First-principles data

## ScAl2Si (Cmcm)
SCAN results
electronic density of states near the Fermi level (within about 0.2 eV): 0.464 states/eV per atom

## Cu1 Ga1 Mg2 Sr1 (I4mm)
SOGGA11 results
electronic density of states near the Fermi level (within about 0.2 eV): 0.671 states/eV per atom